{"compound": "polar Pca2₁ phase of HfO2 with 6.25 cat.% La and compensating vacancies on 1.56% of O sites", "system": "(111) film, +3% biaxial strain, one Hf30La2O63 SQS, lowest-barrier unconstrained switching path found, 32 f.u.", "method": "DFT (PBEsol)", "remark": "not checked against measurements; its saddle is one of uniform reversal", "polarization switching barrier [meV per formula unit]": 31.1}